Simulation summary

Crystal & Symmetry & System & Functional & Result \\
\hline
MgZn$_{2}$O$_{3}$ & P3m1, trigonal & gold-for-magnesium substitution (AuMg), biaxial ε$_{∥}$ = +0.75% in (0001) ({111} in cubic indices), 1/4 substitution & DFT-PBE & lattice parameter a 3.295 angstrom; unit-cell edge length c 8.112 angstrom; doped-site bond distance d$_{avg}$, averaged over the 4 nearest neighbours 2.254 angstrom; per-atom volume change ΔV/V$_{0}$ 2.265 % \\
ordered Sn$_{0.5}$Ge$_{0.5}$O$_{2}$ & P$\bar{4}$2$_{1}$m, tetragonal & - & DFT-r2SCAN & lattice parameter a 4.589 angstrom; unit-cell edge length c 6.099 angstrom \\
MoVSeTe$_{3}$ & P3m1, trigonal & antimony-for-tellurium substitution (Sb$_{Te}$) (site 1 of 3), 1 out of 12 & r2SCAN+D3(BJ) & lattice parameter a 3.523 angstrom; unit-cell edge length c 13.31 angstrom; doped-site bond distance d$_{avg}$, averaged over the 3 nearest neighbours 2.739 angstrom; per-atom volume change ΔV/V$_{0}$ -1.470 % \\
ordered Sc$_{0.8}$Ga$_{0.2}$N & R$\bar{3}$m, rhombohedral & aluminum-for-gallium substitution (AlGa), 1 out of 4 & DFT-PBEsol & lattice parameter a 3.135 angstrom; unit-cell edge length c 37.98 angstrom; doped-site bond distance d$_{avg}$, averaged over the 6 nearest neighbours 2.121 angstrom; per-atom volume change ΔV/V$_{0}$ -0.484 % \\